We ran r2SCAN on hexagonal Sc2Zr7N10 in P63/mmc (species: HfO2 O2) and found that its energy given off on taking up solid HfO2 is 0.12 eV per formula unit of HfO₂, its mass that the first step takes up as HfO2 is 36.4 %, its energy given off on taking up O2 is 8.33 eV per molecule and its mass that the first step takes up as O2 is 1.7 %.